First-principles data

* OSbTaY (space group P4/nmm): DFT-PBEsol ΔHf -1.7 eV/atom
* GaGeLa2Si2 (space group P-6m2): HSEsol+SOC electronic DOS in a window of about ±0.2 eV centered on the Fermi energy 0.533 states/eV per atom
* Mg4Zn2Te3S3 (space group P1): DFT-r2SCAN electron effective mass m* 0.22 m₀
* Ba6S6Se2Zr (space group Fm-3m): PET-OMAD-S+D3(BJ) (machine-learned potential) shear modulus (VRH average) 23.94 GPa, Hill Young's modulus EH 60.64 GPa, second-order elastic constant C11 101.1 GPa, second-order elastic constant C12 14.46 GPa, second-order elastic constant C44 15.73 GPa, frequency of the highest optical mode at Γ in the computed cell 278.4 cm⁻¹
* Hf2O (space group P-3m1): DFT-PBEsol cell volume per atom 15 A^3/atom
* InMnSn (space group I4mm): DFT-r2SCAN theoretical Eg 0.0 eV
* SSe2Sn4Te (space group Pmm2): optB86b-vdW cell volume per atom 28 A^3/atom
* GaO4Ta (space group F-43m): WC cell volume per atom 25 A^3/atom
* Ga2Se2Te (space group I41md): DFT-HSE06 theoretical Eg 2.6 eV
* Cd4SSe4Zn (space group Imm2): GW (G0W0 from r²SCAN) theoretical Eg 1.6 eV
* Al2Po4Sr (space group I422): PET-MAD-S 1.6 (machine-learned potential) shear modulus (VRH average) 13.61 GPa, Hill Young's modulus EH 34.42 GPa, second-order elastic constant C11 31.56 GPa, second-order elastic constant C12 19.47 GPa, second-order elastic constant C13 15.39 GPa, second-order elastic constant C33 62.41 GPa
* ScCa2BiO6 (space group R3), +2.25% shear strain between [0001] and [11-20]: DFT-HSE06 theoretical Eg 3.8 eV